Calculated properties

the cerium hafnium oxide CeHf₃O₈ (space group P1, no. 1) was studied in hybrid DFT (HSE06), where its calculated energy band gap equals 3.67 eV.